Computed values

hexagonal La2O3 (P-3m1), Ge on La's site next to N on O's site, charge +3, spin 1/2, on the O site with 4 La at a mean 2.39 Å, about C1 symmetry, nucleus: La with 7 O at 2.39 to 2.75 Å, 5.37 Å from the atom with the most spin by DD-PBE0 on HSE06 geometries (remark: the isotropic part lacks core polarization) -> ¹³⁹La isotropic hyperfine coupling constant 6.09 MHz, lanthanum-139 axial hyperfine parameter b (with A∥ = a + 2b) 1.64 MHz